When HfTl₂F₆ (C2/m) is calculated with DFT-r2SCAN, the volume is 19.3 Å³ per atom.
We ran DFT-r2SCAN on La₃NaSiSe₃ (I4₁32) and found that its bulk modulus is 50 GPa.
When Sn₂AgRh₅ (I4₁/amd) is calculated with DFT-r2SCAN, the bulk modulus is 197 GPa.
When the (101̄1) surface of Nb₂TaN₃ (P6̄m2) is calculated with DFT-r2SCAN, the surface energy is 2.98 J/m².
We ran DFT-r2SCAN on ZrMgSr₃O₆ (R3̄c) and found that its formation energy is -3.16 eV per atom.
When K15N16O16ClF32 (P1) is calculated with r2SCANh, the formation energy is -1.36 eV per atom.
We ran DFT-r2SCAN on Zr2Al4C5 (R-3m) and found that its energy of the cheapest swap of two unlike atoms is 3.06 eV.
We ran DFT-r2SCAN on BaSi5PN9 (Cm) and found that its magnetic moment is 0.00 μB per atom.
We ran DFT-r2SCAN on RuZr₆Te₂ (P6̄2m) and found that its formation energy is -0.66 eV per atom.
When InAg₃F₆ (P3̄1c) is calculated with r2SCAN+rVV10, the electron effective mass is 0.46 electron masses.
We ran DFT-r2SCAN on Fe₂Sb (P3̄m1) (remark: the magnetic order is undecided) and found that its magnetic moment is 1.84 μB per atom.
We ran DFT-PBEsol on the (100) surface of Zr5Pd6Sn6Sb3 (P2221) and found that its work function is 4.38 eV.
When the (110) surface of MoTa₂K₂TeO₁₂ (C2) is calculated with DFT-r2SCAN, the surface energy is 0.90 J/m².
When CsCuTeS7 (P-1) is calculated with r2SCAN+rVV10, the magnetic moment is 0.00 μB per atom.
When MoTiZnO₆ (Pbcn) is calculated with DFT-HSE06, the formation energy is -2.26 eV per atom.
We ran DFT-r2SCAN on Tm6Ta5C11 (P2/m) and found that its bulk modulus is 200 GPa.
When the (101) surface of TiV2Mn2 (I4/mmm) is calculated with DFT-r2SCAN, the work function is 3.84 eV.
We ran DFT-r2SCAN on MoNb₂CN₂ (Amm2) and found that its shear modulus is 173 GPa and its Young's modulus is 436 GPa.
When the (211) surface of In₄Pt₂Zr₅ (Pnma) is calculated with DFT-r2SCAN, the surface energy is 1.54 J/m².
We ran HSE06+D3 on ZnYAsS (R3m) and found that its calculated least direct gap is 2.00 eV, its calculated band gap with spin-orbit coupling is 0.52 eV, its density is 4.84 g/cm³ and its energy above competing phases is 81 meV/atom.
When Pd₃Ta (Pmmn) is calculated with DFT-r2SCAN, the bulk modulus is 226 GPa.
We ran r2SCAN+rVV10 on Al₅Ir₅Ba (P4/nmm) and found that its magnetic moment is 0.00 μB per atom.
We ran DFT-HSE06 on Zn₅S₃F₄ (C222₁) and found that its calculated least direct gap is 3.45 eV.
We ran DFT-r2SCAN on the (100) surface of IrRuSiP (P2₁/c) (remark: on (100), O next to Ir and Ru, H to P) and found that its energy of H2O's fragments side by side in r2SCAN is 0.11 eV.
When ZrP2 (I4/mcm) is calculated with DFT-r2SCAN, the density is 4.84 g/cm³, the cohesive energy is 5.25 eV/atom and the states at Fermi level is 0.14 per eV per atom. Experimentally, ZrP2 (phase not stated) has a density of 5.1 g/cm³ (orthorhombic).
We ran DFT-r2SCAN on the (100) surface of MnRhGe (Pnma) and found that its surface energy is 1.45 J/m².
We ran DFT-r2SCAN on CuAl5O9 (P321) and found that its volume is 8.7 Å³ per atom.
When HfGeBi (P4/nmm) is calculated with DFT-r2SCAN, the magnetic moment is 0.00 μB per atom.
When La3Ga3Al2HfO14 (P321) is calculated with DFT-r2SCAN, the formation energy is -3.15 eV per atom.
When VHf₄Cr₆MnO₃₂ (Cm) is calculated with r2SCAN+rVV10, the volume is 13.4 Å³ per atom.
When Al₂Ga₄MnTa (P4̄m2) is calculated with DFT-r2SCAN, the bulk modulus is 107 GPa.
We ran r2SCAN+rVV10 on KBaPtBi (Ama2) and found that its volume is 33.9 Å³ per atom.